We ran rev-vdW-DF2 on the reaction CoCp(CO)2* → Co(cyclo[CCHCHCHCH])(CO)2* + H* on Co/Si-terminated CoSi(100) precovered with 5.1 I per nm² (cell cross-section 1.56 nm^2) (remark: this method missed its lab check on clean surfaces' barriers; the barrier may be too high, as the path starts above the reactants' lowest state) and found that its forward activation barrier from the adsorbed reactant is 0.70 eV, its apparent activation barrier, referenced to the gas-phase reactant is 0.13 eV and its transition-state energy relative to that on the clean surface, both referenced to the gas phase is 2.23 eV.

We ran TASK on an O vacancy near the interface of amorphous Al2O3 on monolayer MoS2 (3.8 Å into the amorphous Al2O3 from interface 2, at a site bonded to 3 Al) (remark: one site in one model; one charge is only metastable; a nearby site is lower; a lower state of another sort isn't counted; not converged with the cell's size; a lower structure may be missing; the same calculation in HSE06 missed its lab check) and found that its energy separation from the monolayer MoS2 VBM up to the (+2/+1) transition level is 1.93 eV.

When a freestanding TiO2 thin film with (001) surfaces and 6 cation layers derived from the orthorhombic α-PbO2-type structure (Pbcn) (indexed using lattice parameters 4.5, 5.5 and 4.9 Å, 2×1 simulation cell, 2 HF per 50 Å² added to each of the two surfaces) is calculated with r²SCAN+rVV10 (remark: not checked against measurements; sensitive to the arrangement of H), the absolute value of the vacuum-level discontinuity across the film is 0.00 eV and the change in ionization potential relative to the bare film (from the bulk VBM, averaged over both surfaces) is 0.59 eV.

We ran HSE06 on r²SCAN geometries on an O atom (bonded to 3 Ga; 3.64 Å from the defect) at an O vacancy holding one H (charge -1; as H on metal; the missing O was bonded to 1 In, 1 Ga and 1 Zn; nearest metals Ga at 1.8 Å, Zn at 2.1 Å, In at 2.6 Å, Zn at 3.0 Å and Ga at 3.2 Å) in amorphous In-Ga-Zn oxide (In:Ga:Zn = 1:2:1) (remark: such values missed their lab check; a learned potential made the glass; it may ionize in a larger cell; metals trap two of the electrons, and in HSE06 such forms are almost never as stable as charge +1) and found that its NQCC C_Q for ¹⁷O is 5.54 MHz.

When a Ga atom (bonded to 4 O; 3.00 Å from the defect) at an O vacancy (charge +2; the missing O was bonded to 3 Ga; nearest metals Ga at 2.3 Å, Ga at 2.3 Å, Ga at 2.9 Å, Ga at 3.0 Å and Zn at 3.3 Å) in amorphous GaZnO_x (Ga/Zn = 5/1) is calculated with HSE06 on r²SCAN geometries (remark: such values missed their lab check; a learned potential made the glass; includes a lasting rearrangement of the glass), the gallium-71 quadrupolar coupling C_Q is -16.7 MHz.

We ran BEEF-vdW on rev-vdW-DF2 geometries on an ordered monolayer of the thiol C8H18S (R-SH → RS* + ½ H2, R = octyl) on clean β-Mo2N(001) (surface density 5.54 molecules per nm², 1 in each cell) (remark: this kind of calculation missed its lab check; r2SCAN+rVV10's magnetism here may be an artefact; such changes were mostly too negative) and found that its overlayer-induced change in work function ΔW is -1.17 eV.

When N on C's site next to S on C's site in C (Fd-3m) (charge +2, spin 1/2, about C3v symmetry, nucleus: C with 4 C at 1.52 to 1.54 Å, 5.35 Å from the atom with the most spin, mean of 3 alike) is calculated with HSE06, the ¹³C isotropic hyperfine parameter a_iso is 7.57 MHz, the b(¹³C) (where A∥ = a + 2b) is 0.98 MHz, the N↑ − N↓ in the atom's Voronoi cell is 0.007 electrons, the site-projected net spin of s character (PAW sphere) is 0.001 electrons and the net p-electron spin within the atom's projector augmented-wave sphere is 0.004 electrons.

When N at an interstitial site in molybdenum monophosphide (P-6m2) (nitrogen in its most stable position, adjacent to 1 P and 3 Mo, with off-site displacement of host P) is calculated with r2SCAN, the closest N-P contact is 1.61 Å, the closest N-Mo contact is 2.04 Å and the d(N–V_P) with the vacancy at the nearest ideal P site is 0.87 Å.

We ran HSE06 on Pca2₁ Hf0.25Zr0.75O2 with 6.25% Gd on cation sites, compensated by vacancies on 1.56% of O sites (stress-free, one Zr23Hf7Gd2O63 SQS, monodomain, 1 = long axis, 3 = polarization direction with fluorite as the nonpolar reference) (remark: not checked against measurements) and found that its piezoelectric stress coefficient e33 is -1.29 C/m2, its piezoelectric stress coefficient e31 is -1.69 C/m2, its piezoelectric stress coefficient e32 is -1.63 C/m2, its piezoelectric stress coefficient e15 is -0.28 C/m2 and its piezoelectric stress coefficient e24 is 0.58 C/m2.

When the reaction MoCl5* → MoCl4* + Cl* on Si-terminated Mo3Si(110) precovered with 5.9 CH3 per nm² (cell cross-section 1.35 nm^2) is calculated with harmonic transition-state theory on r²SCAN+rVV10//rev-vdW-DF2 (remark: the same calculation in rev-vdW-DF2 missed its lab check on clean surfaces' barriers; the layer rearranges into a higher form than its reference, and a lower one may exist; may be too fast, as any rise to the separated fragments isn't counted), the log10 k_f(200 °C) in s⁻¹ is 8.0, the log10 k_f(300 °C) in s⁻¹ is 8.9, the log10 k_f(400 °C) in s⁻¹ is 9.5 and the log10(reaction probability per collision from the gas) at 300 °C, site blocking by the layer ignored is 0.0.

We ran HSE06 on r²SCAN geometries on a Zn atom (bonded to 5 O; 2.45 Å from the defect) at interstitial H (charge -1; as a hydroxyl; nearest metals Zn at 2.5 Å, In at 2.5 Å, In at 2.7 Å, In at 2.8 Å and In at 3.0 Å) in amorphous InGaZnO_x (In/Ga/Zn molar ratio 4/1/1) (remark: such values missed their lab check; a learned potential made the glass; metals trap two of the electrons, and in HSE06 such forms are almost never as stable as charge +1; includes a lasting rearrangement of the glass) and found that its ⁶⁷Zn quadrupole coupling constant (C_Q) is 18.2 MHz.

We ran r²SCAN+rVV10 on rescaled rev-vdW-DF2 geometries on boron interstitial in the subsurface region of tetragonal WSi2(112) (Si-terminated) (1.2 B atoms/nm², lowest-energy site within 2.15 Å below the surface) (remark: the same calculation in rev-vdW-DF2 missed its lab check on pure metals) and found that its ΔE_abs for BH3(g) → B(abs) + 3/2 H2(g) (negative if exothermic) is -0.37 eV.